First-principles data

With DFT-PBE, we obtain for a (11-20)-oriented HfZr<sub>2</sub>S<sub>6</sub> surface (P-3m1) (thickness t = 7.0 Å) an E<sub>vac</sub> − E<sub>CBM</sub> of 4.56 eV. Calculations on a (10-10)-oriented InAlO<sub>3</sub> surface (P6<sub>3</sub>/mmc) (thickness t = 11.3 Å) with r²SCAN+rVV10 yield an E<sub>vac</sub> − E<sub>CBM</sub> of 3.88 eV. Calculations on a two-dimensional (2D) nanosheet of WMoS<sub>2</sub>Se<sub>2</sub> (Pm) (1-layer slab) with r²SCAN+D3(BJ) (remark: doubtful) yield an E<sub>vac</sub> − E<sub>CBM</sub> of 4.36 eV. With DFT-PBE, we obtain for a (010)-oriented BaSnS<sub>2</sub> surface (P2<sub>1</sub>/c) (thickness t = 18.0 Å) an E<sub>vac</sub> − E<sub>CBM</sub> of 1.95 eV. With HSE06@PBE, we obtain for a (001)-oriented α-cristobalite SiO<sub>2</sub> surface (P4<sub>3</sub>2<sub>1</sub>2) (thickness t = 12.0 Å) an E<sub>vac</sub> − E<sub>CBM</sub> of 3.53 eV. As measured, SiO2 (amorphous) has an electron affinity of 0.9 eV (298 K). With PBE+D3(BJ), we obtain for a two-dimensional (2D) nanosheet of WSSe (R3m) (3L) (remark: doubtful) an E<sub>vac</sub> − E<sub>CBM</sub> of 5.06 eV. Calculations on a (010)-oriented TaNbO<sub>5</sub> surface (Cm) (thickness t = 5.8 Å) with DFT-PBEsol yield an E<sub>vac</sub> − E<sub>CBM</sub> of 3.77 eV. With PBE0@PBE, we obtain for a (010)-oriented CaZnF<sub>4</sub> surface (Cmmm) (thickness t = 10.6 Å) an E<sub>vac</sub> − E<sub>CBM</sub> of 2.35 eV.